DFT results

crystal, symmetry, functional, effective hole mass for density of states calculations [m_0], effective density of states in the valence band at room temperature [cm⁻³], energy spacing of the two uppermost valence bands [eV]
TlHgIF2, "P21/m, #11", r2SCAN+rVV10, 1.2, 3.2e+19, 0.19